| Crystal | Space group | System | Functional | Remark | Result |
|---|---|---|---|---|---|
| amorphous SiO2 bearing 4.1 fluorine atoms per square nanometer | - | N atom (bonded to 3 C, and to Si of the surface) of intact adsorbed NMe3, coverage 0.69 per nm² | r2SCAN ΔSCF on r2SCAN+rVV10 geometries | not checked against measurements; one small patch, and a learned potential made the glass; the surface is metastable, as it has a lower form | core-level N 1s binding-energy shift (relative to N bonded to 3 C in gaseous NMe3) 1.96 eV; initial-state part of the N 1s shift (relative to N bonded to 3 C in gaseous NMe3) 2.92 eV; final-state (screening) part of the N 1s shift (relative to N bonded to 3 C in gaseous NMe3) -0.96 eV |
| clean monoclinic HfO2(-111) slab | - | N atom (in C6H4N3; bonded to N and C) of reacted benzotriazole (split into C6H4N3 (on Hf) and H (on O)), coverage 0.76 per nm² | PBEsol ΔSCF on r2SCAN+rVV10 geometries | not checked against measurements; other products may be lower | core-level N 1s binding-energy shift (relative to N bonded to N and C in gaseous benzotriazole) -1.02 eV |
| clean Ge(100)-p(2×2) with buckled dimers | - | N atom (in C2H6N; bonded to 2 C, and to Ge of the surface) of the adsorbed product of the step ZrCp(NMe2)3 → Zr(C5H5)(NMe2)2* + NMe2*, coverage 0.78 per nm² | PBEsol ΔSCF on r2SCAN+rVV10 geometries | not checked against measurements; the product may have lower forms | N 1s core-level shift (CLS) vs. gas-phase CpZr(NMe2)3 N bonded to 2 C and Zr, mean of 3 alike atoms -0.36 eV |
| wurtzite AlN | P63mc | Au on Al's site, charge -2, atom: N with 3 Al at 1.82 Å and 1 Au at 2.21 Å, 2.2 Å from the defect | HSE06 ΔSCF on r2SCAN geometries | such values missed their lab check | EB(N 1s) − EB(N 1s, perfect crystal) -1.56 eV |
| slab of GaN with Si3N4-covered polar faces | - | N atom (bonded to 3 Ga at 1.84 to 1.86 Å; 2.6 Å from the defect's centre; 0.9 Å into the GaN from the interface at the N face (000-1) of GaN) at interstitial H (charge -1; 1.0 Å into the amorphous Si3N4 from the interface at the N face (000-1) of GaN) in a stack | HSE06 ΔSCF | atoms' shifts narrowly missed their lab check; one small model of the interface | N 1s core-level shift (CLS) referenced to the same atom in the defect-free cell -0.38 eV |